Calculated properties

formula, symmetry, system, method, remark, result
MgO, Fm-3m, "Ga on Mg's site next to a vacancy of Mg, charge 0, spin 1/2, about Cs symmetry, nucleus: O with 6 Mg at 2.08 to 2.15 Å, 2.95 Å from the atom with the most spin", DFT-HSE06, "HSE06, which gave the structure, may spread the hole too far", oxygen-17 hyperfine interaction tensor eigenvalue closest to zero 2.54 MHz; intermediate-magnitude principal value of the ¹⁷O hyperfine tensor 2.56 MHz; ¹⁷O principal hyperfine coupling constant (largest in magnitude) -9.88 MHz; core spin-polarisation contribution to A_iso(¹⁷O) 3.27 MHz
P vacancy decorated with F near the interface of a pseudomorphic In0.5Ga0.5As layer on InP(001), -, 2.3 Å from interface 1 on the InP side, DFT-r2SCAN, one site in one model; one charge is only metastable; includes a wider rearrangement of the stack; its depth differs with its charge; the same calculation in HSE06 missed its lab check, 0/-1 CTL relative to the In0.5Ga0.5As VBM 0.98 eV; 0/-2 CTL relative to the In0.5Ga0.5As VBM 0.91 eV; -1/-2 CTL relative to the In0.5Ga0.5As VBM 0.83 eV
amorphous In-Ga-Zn-O (In:Ga:Zn = 2:1:2), -, "O atom (bonded to 1 In, 1 Ga and 1 Zn; 3.60 Å from the defect) at an O vacancy with one H 3.5 Å away (charge -1; as H on metal; the missing O was bonded to 2 In and 1 Zn; the metals nearest to the vacant site are In at 1.6 Å, Zn at 1.7 Å, Zn at 1.8 Å, In at 3.6 Å and Zn at 4.0 Å)", HSE06 on r2SCAN geometries, "such values missed their lab check; a learned potential made the glass; metals trap two of the electrons, and in HSE06 such forms are almost never as stable as charge +1", ¹⁷O NMR quadrupolar coupling parameter C_Q 4.65 MHz
amorphous InZnO_x (In/Zn = 1/2), -, "O atom (of a hydroxyl; neighbours Zn at 1.93 Å (which has 4 O), In at 2.27 Å (7 O), Zn at 2.36 Å (5 O); H at 0.986 Å; 0.99 Å from the defect) at interstitial H (charge -1; as a hydroxyl; nearest metals Zn at 2.2 Å, Zn at 2.4 Å, Zn at 2.5 Å, In at 2.7 Å and In at 2.7 Å)", r2SCAN ΔSCF, "a learned potential made the glass; metals trap two of the electrons, and in HSE06 such forms are almost never as stable as charge +1; includes a lasting rearrangement of the glass; without the cell's charged background, about 0.2 eV higher per unit of positive charge", O 1s core-level shift (CLS) from the mean O binding energy in the pristine film 0.70 eV
amorphous In-Ga-Zn oxide (In:Ga:Zn = 3:2:1), -, "Ga atom (with a share of the trapped electrons; neighbours O at 1.90, 1.94, 1.96 and 2.14 Å; nearest metal In at 2.60 Å; 2.17 Å from the defect) at an O vacancy with one H 2.3 Å away (charge -1; as H on metal; the missing O was bonded to 2 In and 2 Ga; the metals nearest to the vacant site are In at 1.8 Å, Ga at 2.2 Å, In at 2.4 Å, Ga at 2.4 Å and In at 2.8 Å)", DFT-r2SCAN, "not checked against measurements; a learned potential made the glass; metals trap two of the electrons, and in HSE06 such forms are almost never as stable as charge +1; without the cell's charged background, about 0.2 eV higher per unit of positive charge; with the core hole its sign may differ", "initial-state Ga 1s binding energy relative to the average for gallium in the defect-free film 0.51 eV; Ga 1s binding energy shift without final-state effects, relative to the same atom in the absence of the defect 0.06 eV"
Al2Lu, Fd-3m, interstitial O paired with an Al vacancy (O(i)–V(Al)), RPBE + defect scattering theory, not checked against measurements, "residual resistivity increase per at.% of defects, dilute limit 34.7 μΩ cm per at.%"
hydrolysis of the Si–N bond in the silicon nitride cluster model Si(NH2)3-NH2 by water in aqueous solution, -, "1 further explicit water, in pure water, associative path", DLPNO-CCSD(T)/CBS//B3LYP-D4 plus ωB97M-V/SMD solvation, "this method missed its lab check; in ωB97M-V/SMD it lies below a neighboring minimum, so is no barrier from that side", G(TS2) − G(separated reactants) for the Si–N bond-breaking step at 25 °C 4.7 kJ/mol
wurtzite aluminium nitride, P63mc, "O replacing N paired with Si replacing Al (ON–SiAl), charge -1, spin 1/2, about Cs symmetry, nucleus: Al with 4 N at 1.88 to 1.90 Å, 3.26 Å from the atom with the most spin, mean of 2 alike", r2SCAN on HSE06 geometries, the isotropic part lacks core polarization, ²⁷Al isotropic hyperfine coupling constant 25.0 MHz; ²⁷Al anisotropic hyperfine constant b (A∥ = a + 2b) 1.79 MHz